{"compound": "C11H7Cl3N2O", "space_group": "P-1", "method": "r2SCAN+rVV10", "electron DOS effective mass [mₑ]": 6.0, "effective DOS Nc (T = 300 K) [cm^-3]": 3.7e+20, "ΔE to next CB [eV]": 0.00, "hole effective mass mp* [mₑ]": 5.1, "density-of-states mass md* for holes [mₑ]": 7.5, "effective density of states in the valence band at room temperature [cm^-3]": 5.1e+20}
{"compound": "CrCsF4", "space_group": "P-62m", "method": "r2SCAN+U", "electron DOS effective mass [mₑ]": 4.2, "effective DOS Nc (T = 300 K) [cm^-3]": 2.1e+20, "E(next same-spin CB) − E(lowest CB) [eV]": 0.08, "density-of-states mass md* for holes [mₑ]": 22, "effective density of states in the valence band at room temperature [cm^-3]": 2.6e+21, "valence-band separation Ev1 − Ev2 within the VBM spin channel [eV]": 0.09}
{"compound": "Mg7NiO16Si4", "space_group": "P-1", "method": "r2SCAN+U", "electron DOS effective mass [mₑ]": 12, "effective DOS Nc (T = 300 K) [cm^-3]": 1e+21, "E(next same-spin CB) − E(lowest CB) [eV]": 0.02, "spin splitting between the conduction band edges [eV]": 0.70, "hole effective mass mp* [mₑ]": 6.3, "density-of-states mass md* for holes [mₑ]": 5.5}
{"compound": "Cs2F5NaOTi", "space_group": "I4mm", "method": "r²SCAN", "electron DOS effective mass [mₑ]": 20, "effective DOS Nc (T = 300 K) [cm^-3]": 2.2e+21, "ΔE to next CB [eV]": 0.71, "hole effective mass mp* [mₑ]": 4.1, "density-of-states mass md* for holes [mₑ]": 18, "effective density of states in the valence band at room temperature [cm^-3]": 2e+21}
{"compound": "K2NpO6Ta", "space_group": "Fm-3m", "method": "r²SCAN", "electron DOS effective mass [mₑ]": 8.6, "effective DOS Nc (T = 300 K) [cm^-3]": 6.3e+20, "E(next same-spin CB) − E(lowest CB) [eV]": 0.00, "hole effective mass mp* [mₑ]": 2.7, "density-of-states mass md* for holes [mₑ]": 3.5, "effective density of states in the valence band at room temperature [cm^-3]": 1.6e+20}
{"compound": "Cl6In2MnTl2", "space_group": "C2/m", "method": "r2SCAN+U+rVV10", "electron DOS effective mass [mₑ]": 0.63, "effective DOS Nc (T = 300 K) [cm^-3]": 1.3e+19, "E(next same-spin CB) − E(lowest CB) [eV]": 0.39, "hole effective mass mp* [mₑ]": 1.1, "density-of-states mass md* for holes [mₑ]": 1.9, "effective density of states in the valence band at room temperature [cm^-3]": 6.6e+19}
{"compound": "Pr2(C2O4)(HPO3)2·4H2O", "space_group": "P-1", "method": "r²SCAN", "electron DOS effective mass [mₑ]": 16, "effective DOS Nc (T = 300 K) [cm^-3]": 1.6e+21, "ΔE to next CB [eV]": 2.00, "hole effective mass mp* [mₑ]": 18, "density-of-states mass md* for holes [mₑ]": 18, "effective density of states in the valence band at room temperature [cm^-3]": 1.9e+21}
{"compound": "As4F13Rb", "space_group": "I-4", "method": "r²SCAN", "electron DOS effective mass [mₑ]": 4.7, "effective DOS Nc (T = 300 K) [cm^-3]": 2.5e+20, "ΔE to next CB [eV]": 0.34, "hole effective mass mp* [mₑ]": 9.7, "density-of-states mass md* for holes [mₑ]": 9.4, "effective density of states in the valence band at room temperature [cm^-3]": 7.3e+20}